a dielectric-dependent hybrid+SOC predicts that a β-(Al₀.₃₇₅Ga₀.₆₂₅)₂O₃/β-Al₀.₇₅In₀.₂₅GaO₃ heterostructure, (2̄01) orientation, at the in-plane lattice constant of β-Ga₂O₃ (remark: this method failed a lab check: barrier for holes) has a valence band offset (β-(Al0.375Ga0.625)2O3 relative to β-Al0.75In0.25GaO3) of -0.159 eV.
r²SCAN+rVV10 gives the rhombohedral SrSn₂As₂(0001)/cubic NbRh₃(111) interface a work per unit area to separate the interface into two free surfaces of 2.05 J/m², a shortest distance across the interface of 2.53 Å and a contact potential difference Φ(SrSn₂As₂) − Φ(NbRh₃) of -1.37 eV.
HSE06+SOC predicts that Al0.6875Ga0.3125P/Al0.3125Ga0.6875P on GaP(001) has a conduction band offset (Al₀.₃₁₂₅Ga₀.₆₈₇₅P relative to Al₀.₆₈₇₅Ga₀.₃₁₂₅P) of 0.232 eV, a valence band offset (Al₀.₆₈₇₅Ga₀.₃₁₂₅P relative to Al₀.₃₁₂₅Ga₀.₆₈₇₅P) of -0.216 eV, a calculated band gap E_g of Al₀.₆₈₇₅Ga₀.₃₁₂₅P of 2.203 eV and a calculated band gap E_g of Al₀.₃₁₂₅Ga₀.₆₈₇₅P of 2.218 eV.
r²SCAN+rVV10 gives NiAl(110) on top of baddeleyite-structured HfO₂(001) (remark: this method failed a lab check: a work of adhesion's change between two substrates) a reversible work per unit area to separate the interface into two free surfaces of 1.29 J/m², a metal–substrate work of adhesion W_a (not exceeding 2σ_metal) of 1.29 J/m² and a wetting angle of 111 degrees.
r²SCAN+rVV10 gives the tetragonal AlInP₂(001) [zincblende (100)]/tetragonal BaMoO₄(001) interface a work per unit area to separate the interface into two free surfaces of 0.80 J/m², a shortest distance across the interface of 2.37 Å and an interface dipole of 1.11 eV.
r²SCAN+rVV10 gives the cubic ZnAl₂S₄(110)/cubic HfO₂(110) interface a work per unit area to separate the interface into two free surfaces of 1.28 J/m², a shortest distance across the interface of 1.72 Å and an interface dipole of 2.17 eV.
r²SCAN+rVV10 predicts that the cubic GaSb(110)/tetragonal CuPN₂(101) interface has a work per unit area to separate the interface into two free surfaces of 1.41 J/m², a shortest distance across the interface of 1.88 Å and an interface dipole of -0.72 eV.
r²SCAN+rVV10 predicts that the cubic GaN(111)A/hexagonal ZnO(0001)B interface has a work per unit area to separate the interface into two free surfaces of 4.55 J/m² and a shortest distance across the interface of 1.90 Å.
r²SCAN+rVV10 predicts that CuZn(110) on top of C49-structured TiSi₂(001) has a reversible work per unit area to separate the interface into two free surfaces of 2.60 J/m², a metal–substrate work of adhesion W_a (not exceeding 2σ_metal) of 2.60 J/m², a wetting angle of 52 degrees and an interface spacing of 1.99 Å.
r²SCAN+rVV10 predicts that the cubic Co₂FeSi(100)/orthorhombic SiS₂(010) interface has a shortest distance across the interface of 2.22 Å and an interface dipole of -1.25 eV.
r2SCAN predicts that the HfO₂–Re₃Ti interface (remark: a learned potential made the glass) has a work function of the metal surface exposed by separating the interface of 3.751 eV and a work of separation with slabs frozen at the interface geometry of 3.408 J/m².
a dielectric-dependent hybrid+SOC gives LaAl0.75Sc0.25O3/Ba0.5Sr0.5GeO3 on SrTiO3(001) a valence band offset (LaAl₀.₇₅Sc₀.₂₅O₃ relative to Ba₀.₅Sr₀.₅GeO₃) of -0.031 eV, a calculated band gap E_g of LaAl₀.₇₅Sc₀.₂₅O₃ of 6.115 eV and a calculated band gap E_g of Ba₀.₅Sr₀.₅GeO₃ of 1.416 eV.
r2SCAN predicts that Si(001) contacted by LaSi, with segregated B has a specific interfacial energy of 0.66 J/m².
r²SCAN+rVV10 gives the orthorhombic BaPd(010)/orthorhombic InI(001) interface (remark: this method failed a lab check: work of separation) a work per unit area to separate the interface into two free surfaces of 0.92 J/m².
a dielectric-dependent hybrid+SOC gives β-Al0.75Ga1.25O3/β-Al1.5Ga0.5O3 on β-Al0.75Ga1.25O3(001) (remark: this method failed a lab check: barrier for holes) a valence band offset (β-Al₀.₇₅Ga₁.₂₅O₃ relative to β-Al₁.₅Ga₀.₅O₃) of 0.225 eV.
r²SCAN+rVV10 gives Ag(111) on top of HfGeO₄(112) an interface spacing of 1.83 Å.
r²SCAN+rVV10 with HSE06 band edges predicts that hexagonal Ru(0001) deposited on orthorhombic PtO₂(110) (remark: this method failed a lab check: a barrier's change between two metals on one substrate) has an n-type barrier height of 0.99 eV and a p-type barrier height of 1.12 eV.
r²SCAN+rVV10 with HSE06 band edges gives R-3m Ba3As2O8(0001) on P-3m1 Pd3P2S8(0001) a valence band offset (Ba₃As₂O₈ relative to Pd₃P₂S₈) of 0.75 eV and a conduction band offset (Ba₃As₂O₈ relative to Pd₃P₂S₈) of 4.49 eV.
r²SCAN with HSE06 band edges gives Si(110) contacted by SrSi, with segregated Ge (remark: this method failed its lab check) an n-type barrier height of 0.45 eV and a p-type barrier height of 0.67 eV.
r²SCAN+rVV10 with HSE06 band edges predicts that the tetragonal BiOF(001)/monoclinic HfZrO₄(001) [ferroelectric hafnia (100)] interface has a valence band offset (BiOF relative to HfZrO₄) of -0.28 eV.
r²SCAN+rVV10 predicts that the cubic PbTiO₃(100)/tetragonal NdOCl(001) interface has a work per unit area to separate the interface into two free surfaces of 0.65 J/m², a shortest distance across the interface of 2.66 Å and an interface dipole of 0.83 eV.
r2SCAN gives an a-SiO₂/largely crystalline HfO₂ stack with a dipole layer of 75% Lu/25% W oxide (remark: a learned potential made the glass) a ΔV_th of -0.104 V, an additional thickness of 2.900 Å and an E_form per cation w.r.t. crystalline oxide of 0.099 eV.
r²SCAN+rVV10 predicts that the tetragonal TaO₂(100)/tetragonal Ti₃Ge(101) interface has a work per unit area to separate the interface into two free surfaces of 2.67 J/m², a shortest distance across the interface of 1.90 Å and a contact potential difference Φ(TaO₂) − Φ(Ti₃Ge) of 0.92 eV.
r²SCAN+rVV10 with HSE06 band edges predicts that cubic ZrRu(100) deposited on orthorhombic La₃TaO₇(110) (remark: this method failed a lab check: a barrier's change between two metals on one substrate) has an n-type barrier height of 1.91 eV and a p-type barrier height of 3.01 eV.
HSE06+SOC predicts that Mg0.375Zn0.625O/Cd0.0625Zn0.9375O on ZnO(0001) (remark: this method failed a lab check: barrier for holes) has a valence band offset (Mg₀.₃₇₅Zn₀.₆₂₅O relative to Cd₀.₀₆₂₅Zn₀.₉₃₇₅O) of -0.386 eV.
r²SCAN with HSE06 band edges gives AuAl2 on c-BN(001) (remark: this method failed its lab check) an n-type barrier height of 2.45 eV and a p-type barrier height of 3.33 eV.
a dielectric-dependent hybrid+SOC predicts that a Ba₀.₅Ca₀.₅Zr₀.₅Ti₀.₅O₃/PbTiO₃ heterostructure, (001) orientation, at the in-plane lattice constant of Ba₀.₅Ca₀.₅Zr₀.₅Ti₀.₅O₃ (remark: this method failed a lab check: barrier for electrons) has a conduction band offset (PbTiO₃ relative to Ba₀.₅Ca₀.₅Zr₀.₅Ti₀.₅O₃) of -0.803 eV.
r²SCAN+rVV10 with HSE06 band edges predicts that Fm-3m PbTe(100) on Fm-3m MgO(100) has a valence band offset (PbTe relative to MgO) of 1.96 eV.
r²SCAN+rVV10 predicts that the cubic LaB₆(111)/cubic NiSi₂(111) interface has a work per unit area to separate the interface into two free surfaces of 1.53 J/m², a shortest distance across the interface of 2.09 Å and a contact potential difference Φ(LaB₆) − Φ(NiSi₂) of -0.74 eV.
r²SCAN with HSE06 band edges gives Sc5Sn3 on AlN(0001) (remark: this method failed its lab check) an n-type barrier height of 2.29 eV and a p-type barrier height of 3.31 eV.
r²SCAN+rVV10 gives Pt(111) on top of S-terminated Ti₂SC(0001) (remark: this method failed its lab check) a reversible work per unit area to separate the interface into two free surfaces of 1.90 J/m², a metal–substrate work of adhesion W_a (not exceeding 2σ_metal) of 1.90 J/m² and a wetting angle of 95 degrees.
r²SCAN+rVV10 predicts that the cubic RbAu(110)/cubic CaSe(100) interface has a work per unit area to separate the interface into two free surfaces of 0.43 J/m², a shortest distance across the interface of 3.15 Å and an interface dipole of -0.57 eV.